[r2SCAN+rVV10] C16H12FeN8 [C2/c, no. 15]: me* = 15.00 m_e
[r2SCAN+U+rVV10] MnF6 [P-1]: me* = 5.80 m_e
[r²SCAN] ZnNpO4 [Cmmm, no. 65]: me* = 3.50 m_e
[r2SCAN+rVV10] C11H8Cl2N2OS [P-1, no. 2]: me* = 7.40 m_e
[r2SCAN+rVV10] CsMnScSe3 [Cmcm, no. 63]: me* = 1.40 m_e
[r2SCAN+rVV10] C16H8F3NS3 [P-1, no. 2]: me* = 4.50 m_e
[r²SCAN] Sr4PbO6 [R-3c, no. 167]: me* = 0.43 m_e
[r2SCAN+rVV10] KNa2Mg2H7 [I4/mmm, no. 139]: me* = 0.49 m_e
[r²SCAN] Na5SiP3 [P21/c, no. 14]: me* = 0.90 m_e
[r2SCAN+rVV10] CsRbAsH [Cm, no. 8]: me* = 0.29 m_e
[r²SCAN] AgSc(SeO4)2 [R-3, no. 148]: me* = 0.52 m_e
[r²SCAN] NaBS4O14 [P21/c, no. 14]: me* = 0.82 m_e
[r2SCAN+rVV10] RbAgB2Cl8 [R-3]: me* = 1.20 m_e
[r2SCAN+U] CsCr3O8 [Pnma]: me* = 6.90 m_e
[r2SCAN+U] Zr11VO24 [P1, no. 1]: me* = 25.00 m_e
[r²SCAN] PbCd2O4 [Pbam, no. 55]: me* = 0.15 m_e; vs experiment: PbCd2O4 (amorphous): electron mass = 0.3 m_e